Q: What does r2SCAN give for an O atom (bonded to 1 In, 1 Ga and 2 Zn; to 2 In and 1 Zn without the defect; 3.45 Å from the defect) at interstitial H (charge -1; as a hydroxyl; nearest metals Zn at 2.1 Å, Ga at 2.4 Å, In at 2.5 Å, Zn at 2.6 Å and Zn at 2.7 Å) in amorphous InGaZnO4 (remark: not checked against measurements; a learned potential made the glass; metals trap two of the electrons, and in HSE06 such forms are almost never as stable as charge +1; includes a lasting rearrangement of the glass; without the cell's charged background, about 0.2 eV higher per unit of positive charge; with the core hole its sign may differ)?
A: The initial-state O 1s core-level binding energy shift relative to the O average in the defect-free film is 0.07 eV and the initial-state O 1s core-level binding energy shift relative to the same atom in the defect-free structure is 0.40 eV.

Q: What does PBEsol on rescaled r²SCAN geometries give for decohesion at a (111) layer of interstitial copper atoms in elemental silicon (space group Fd-3m) (1.95 Cu per nm² or 1 per 4 primitive cells of the plane, neutral cell, cut between atomic planes 2.36 Å apart) (remark: not checked against measurements; may be of another magnetic state; may depend on the slab's thickness; less certain, as the guest may lift the face's reconstruction)?
A: The change in relaxed work of separation per Cu atom (bulk-to-surface segregation energy, negative if embrittling) is -0.61 eV, the relative shift of the relaxed separation work from the pure-crystal value is -6.7 % and the relaxed W_sep (total for the two surfaces) is 2.64 J/m^2.

Task: estimate the PBE0-D3(BJ)//ωB97X-D3(BJ) result for the gas-phase dissociative electron attachment e⁻ + ZnMe(CH2Ph) → Zn(CH2Ph) + CH3⁻ (remark: not checked against measurements).
Answer: thermochemical threshold at 0 K 3.01 eV

Q: What does r2SCAN give for a Li interstitial in zirconium(IV) oxide (space group Pca21)?
A: The d_NN(Li–O) at q = 0 is 1.79 Å.

Q: What does r²SCAN+rVV10 give for the reaction O(surface) + 2 HF(g) → 2 F(surface) + H2O(g) on SiO2(0001) (α-quartz, initially bare, Si-O-Si terminated) after O → 2 F substitution at 0.7 sites/nm² (1.44 nm² cell) (remark: not checked against measurements)?
A: The avg. reaction energy, zero to current coverage is -1.82 eV.

Task: estimate the TASK on r²SCAN geometries result for the antiphase domain boundary on (110) in indium monophosphide (space group F-43m) (after sliding sideways from the ideal structure, under 3% tensile strain along the plane's normal, counting the work against that constant stress, repeated every 30 Å) (remark: not checked against measurements).
Answer: calculated decrease in band gap 0.474 eV, ΔE_v relative to the perfect crystal 0.407 eV and conduction band offset relative to the perfect crystal (positive upward) -0.067 eV

Q: What does PBEsol + Boltzmann transport with a constant mean free path give for the Y-Nb-Sn compound YNb6Sn6 (space group P6/mmm) (r2SCAN structure) (remark: the same calculation in r2SCAN missed its lab check)?
A: The ordinary low-field Hall coefficient R_H for B ∥ a at 295 K (negative for electrons) is -14.7 ×10⁻¹⁰ m³/C, the ordinary weak-field Hall coefficient at 295 K with the field along the c axis (negative for electron-like carriers) is -4.07 ×10⁻¹⁰ m³/C and the ordinary Hall effect (OHE) coefficient averaged over orientations at 295 K (weak field, negative for electrons) is -11.1 ×10⁻¹⁰ m³/C.

Q: What does HSE06 give for Hf0.5Zr0.5O2:Al,Ge (P21/c monoclinic), Al on 6.25% and Ge on 3.12% of cation sites, compensating vacancies on 1.56% of O sites (stress-free, one quasi-random Zr15Hf14Al2GeO63 cell) (remark: not checked against measurements)?
A: The mean optical dielectric constant is 4.29.